Computed values

* Cu2HfTe2Se in C2/m: r²SCAN r.m.s. amplitude of vibration of tellurium parallel to the a axis at 298 K 0.092 Å, rms vibrational amplitude of Te in the b direction at 298 K 0.098 Å, root mean square atomic displacement (Te, ∥ c, 298 K) 0.089 Å, r.m.s. amplitude of vibration of selenium parallel to the a axis at 298 K 0.097 Å, rms vibrational amplitude of Se in the b direction at 298 K 0.093 Å, root mean square atomic displacement (Se, ∥ c, 298 K) 0.098 Å
* SrSbO₂Cl in Cmcm, #63: r²SCAN r.m.s. amplitude of vibration of oxygen parallel to the a axis at 298 K 0.088 Å, rms vibrational amplitude of O in the b direction at 298 K 0.114 Å, root mean square atomic displacement (O, ∥ c, 298 K) 0.084 Å, r.m.s. amplitude of vibration of chlorine parallel to the a axis at 298 K 0.130 Å, rms vibrational amplitude of Cl in the b direction at 298 K 0.126 Å, root mean square atomic displacement (Cl, ∥ c, 298 K) 0.108 Å
* ruarsite (RuAsS) in P2₁/c, #14: r²SCAN r.m.s. amplitude of vibration of ruthenium parallel to the a axis at 298 K 0.049 Å, rms vibrational amplitude of Ru in the b direction at 298 K 0.049 Å, root mean square atomic displacement (Ru, ∥ c, 298 K) 0.049 Å, r.m.s. amplitude of vibration of arsenic parallel to the a axis at 298 K 0.058 Å, rms vibrational amplitude of As in the b direction at 298 K 0.056 Å, root mean square atomic displacement (As, ∥ c, 298 K) 0.059 Å
* PbCa₃H₂ in Cmcm, #63: r²SCAN r.m.s. amplitude of vibration of calcium parallel to the a axis at 298 K 0.125 Å, rms vibrational amplitude of Ca in the b direction at 298 K 0.132 Å, root mean square atomic displacement (Ca, ∥ c, 298 K) 0.107 Å, r.m.s. amplitude of vibration of lead parallel to the a axis at 298 K 0.122 Å, rms vibrational amplitude of Pb in the b direction at 298 K 0.122 Å, root mean square atomic displacement (Pb, ∥ c, 298 K) 0.091 Å
* CrKSe₂ in R3̄m, #166: r²SCAN root mean square atomic displacement (K, ∥ c, 298 K) 0.119 Å, rms thermal displacement of K atoms normal to the c axis at 298 K 0.127 Å, root mean square atomic displacement (Cr, ∥ c, 298 K) 0.090 Å, rms thermal displacement of Cr atoms normal to the c axis at 298 K 0.079 Å, root mean square atomic displacement (Se, ∥ c, 298 K) 0.090 Å, rms thermal displacement of Se atoms normal to the c axis at 298 K 0.087 Å
* InCrO3 in Pnma: r2SCAN+U r.m.s. amplitude of vibration of indium parallel to the a axis at 298 K 0.059 Å, rms vibrational amplitude of In in the b direction at 298 K 0.079 Å, root mean square atomic displacement (In, ∥ c, 298 K) 0.064 Å, r.m.s. amplitude of vibration of chromium parallel to the a axis at 298 K 0.053 Å, rms vibrational amplitude of Cr in the b direction at 298 K 0.056 Å, root mean square atomic displacement (Cr, ∥ c, 298 K) 0.054 Å
* aluminum niobate in P2/c, #13: r²SCAN r.m.s. amplitude of vibration of oxygen parallel to the a axis at 298 K 0.068 Å, rms vibrational amplitude of O in the b direction at 298 K 0.069 Å, root mean square atomic displacement (O, ∥ c, 298 K) 0.066 Å
* AlGaCoO₄ in P4₁, #76: r2SCAN+U root mean square atomic displacement (Co, ∥ c, 298 K) 0.064 Å, rms thermal displacement of Co atoms normal to the c axis at 298 K 0.062 Å, root mean square atomic displacement (Ga, ∥ c, 298 K) 0.058 Å, rms thermal displacement of Ga atoms normal to the c axis at 298 K 0.056 Å, root mean square atomic displacement (Al, ∥ c, 298 K) 0.058 Å, rms thermal displacement of Al atoms normal to the c axis at 298 K 0.058 Å
* dicalcium ruthenate in Pbca, #61: r²SCAN r.m.s. amplitude of vibration of calcium parallel to the a axis at 298 K 0.094 Å, rms vibrational amplitude of Ca in the b direction at 298 K 0.087 Å, root mean square atomic displacement (Ca, ∥ c, 298 K) 0.072 Å, r.m.s. amplitude of vibration of ruthenium parallel to the a axis at 298 K 0.064 Å, rms vibrational amplitude of Ru in the b direction at 298 K 0.061 Å, root mean square atomic displacement (Ru, ∥ c, 298 K) 0.063 Å
* CsReH₅P₃O₁₂ in P1̄, #2: r²SCAN r.m.s. amplitude of vibration of oxygen parallel to the a axis at 298 K 0.148 Å, rms vibrational amplitude of O in the b direction at 298 K 0.160 Å, root mean square atomic displacement (O, ∥ c, 298 K) 0.136 Å
* Sr₆MnInB₆O₁₈ in P1̄, #2: r2SCAN+U r.m.s. amplitude of vibration of indium parallel to the a axis at 298 K 0.070 Å, rms vibrational amplitude of In in the b direction at 298 K 0.070 Å, root mean square atomic displacement (In, ∥ c, 298 K) 0.070 Å, r.m.s. amplitude of vibration of boron parallel to the a axis at 298 K 0.077 Å, rms vibrational amplitude of B in the b direction at 298 K 0.076 Å, root mean square atomic displacement (B, ∥ c, 298 K) 0.077 Å
* C₇H₇NO₆Zn in C2/c, #15: r2SCAN+rVV10 r.m.s. amplitude of vibration of zinc parallel to the a axis at 298 K 0.105 Å, rms vibrational amplitude of Zn in the b direction at 298 K 0.101 Å, root mean square atomic displacement (Zn, ∥ c, 298 K) 0.132 Å, r.m.s. amplitude of vibration of carbon parallel to the a axis at 298 K 0.093 Å, rms vibrational amplitude of C in the b direction at 298 K 0.095 Å, root mean square atomic displacement (C, ∥ c, 298 K) 0.143 Å
* Cu₄Er₃Si₄ in Immm, #71: r²SCAN r.m.s. amplitude of vibration of silicon parallel to the a axis at 298 K 0.068 Å, rms vibrational amplitude of Si in the b direction at 298 K 0.080 Å, root mean square atomic displacement (Si, ∥ c, 298 K) 0.071 Å
* strontium lanthanum gallate in I4mm, #107: r²SCAN root mean square atomic displacement (Sr, ∥ c, 298 K) 0.064 Å, rms thermal displacement of Sr atoms normal to the c axis at 298 K 0.079 Å, root mean square atomic displacement (La, ∥ c, 298 K) 0.060 Å, rms thermal displacement of La atoms normal to the c axis at 298 K 0.081 Å, root mean square atomic displacement (Ga, ∥ c, 298 K) 0.082 Å, rms thermal displacement of Ga atoms normal to the c axis at 298 K 0.054 Å
* Li3AlSiO5 in Pna21: r²SCAN r.m.s. amplitude of vibration of silicon parallel to the a axis at 298 K 0.066 Å, rms vibrational amplitude of Si in the b direction at 298 K 0.066 Å, root mean square atomic displacement (Si, ∥ c, 298 K) 0.062 Å, r.m.s. amplitude of vibration of oxygen parallel to the a axis at 298 K 0.080 Å, rms vibrational amplitude of O in the b direction at 298 K 0.080 Å, root mean square atomic displacement (O, ∥ c, 298 K) 0.080 Å
* SrTe2 in I4/mcm: r2SCAN+rVV10 root mean square atomic displacement (Sr, ∥ c, 298 K) 0.107 Å, rms thermal displacement of Sr atoms normal to the c axis at 298 K 0.117 Å, root mean square atomic displacement (Te, ∥ c, 298 K) 0.121 Å, rms thermal displacement of Te atoms normal to the c axis at 298 K 0.112 Å